PBEsol, harmonic gives Ga₄SbAs₃ (P4̄3m) (element: Sb) a PBEsol frequency of the lowest zone-center optical mode (imaginary given as negative) of 65 cm-1, a highest zone-centre vibrational frequency in PBEsol neglecting LO–TO splitting of 249 cm-1, a lowest phonon frequency at cell-doubling q-points (PBEsol, negative if imaginary) of 50 cm-1, a PBEsol minimum phonon frequency ω_min (negative if imaginary, otherwise set to 0) of 0 cm-1, a maximum lattice vibrational frequency at the PBEsol level of 259 cm-1 and an average phonon frequency (PBEsol) of 166 cm-1.
PBEsol, harmonic predicts that Ho₃Fe₄Ge₄ (Immm) has a PBEsol frequency of the lowest zone-center optical mode (imaginary given as negative) of 30 cm-1, a highest zone-centre vibrational frequency in PBEsol neglecting LO–TO splitting of 279 cm-1, a lowest phonon frequency at cell-doubling q-points (PBEsol, negative if imaginary) of 26 cm-1, a PBEsol minimum phonon frequency ω_min (negative if imaginary, otherwise set to 0) of 0 cm-1, a maximum lattice vibrational frequency at the PBEsol level of 301 cm-1 and an average phonon frequency (PBEsol) of 163 cm-1.
PBEsol, harmonic gives KAg2NbSe4 (Ama2) (element: Ag) a PBEsol frequency of the lowest zone-center optical mode (imaginary given as negative) of -24 cm-1, a highest zone-centre vibrational frequency in PBEsol neglecting LO–TO splitting of 313 cm-1, a lowest phonon frequency at cell-doubling q-points (PBEsol, negative if imaginary) of -26 cm-1, a PBEsol minimum phonon frequency ω_min (negative if imaginary, otherwise set to 0) of -26 cm-1 and a maximum lattice vibrational frequency at the PBEsol level of 317 cm-1.
PBEsol, harmonic predicts that V3N2 (R-3c) has a PBEsol frequency of the lowest zone-center optical mode (imaginary given as negative) of 221 cm-1, a highest zone-centre vibrational frequency in PBEsol neglecting LO–TO splitting of 663 cm-1, a lowest phonon frequency at cell-doubling q-points (PBEsol, negative if imaginary) of 156 cm-1, a PBEsol minimum phonon frequency ω_min (negative if imaginary, otherwise set to 0) of 0 cm-1, a maximum lattice vibrational frequency at the PBEsol level of 671 cm-1 and an average phonon frequency (PBEsol) of 403 cm-1.
PBEsol, harmonic predicts that Ni₅Ge₃ (C2/c) (element: Ge) has a PBEsol frequency of the lowest zone-center optical mode (imaginary given as negative) of 29 cm-1, a highest zone-centre vibrational frequency in PBEsol neglecting LO–TO splitting of 317 cm-1, a lowest phonon frequency at cell-doubling q-points (PBEsol, negative if imaginary) of 53 cm-1, a PBEsol minimum phonon frequency ω_min (negative if imaginary, otherwise set to 0) of 0 cm-1, a maximum lattice vibrational frequency at the PBEsol level of 325 cm-1 and an average phonon frequency (PBEsol) of 182 cm-1.
PBEsol, harmonic predicts that FeZn₂ (Cmcm) has a PBEsol frequency of the lowest zone-center optical mode (imaginary given as negative) of 86 cm-1, a highest zone-centre vibrational frequency in PBEsol neglecting LO–TO splitting of 273 cm-1, a lowest phonon frequency at cell-doubling q-points (PBEsol, negative if imaginary) of 29 cm-1, a PBEsol minimum phonon frequency ω_min (negative if imaginary, otherwise set to 0) of 0 cm-1, a maximum lattice vibrational frequency at the PBEsol level of 277 cm-1 and an average phonon frequency (PBEsol) of 170 cm-1.